Computed values

Ti2TaNbO8 (space group Pm) / DFT (PBEsol) (remark: doubtful: the cell and its end members may not have kept one structure) / ΔH<sub>mix</sub> relative to TiNbO<sub>4</sub> (Pmn21) and TiTaO<sub>4</sub> (Pmn21) -0.957 meV/atom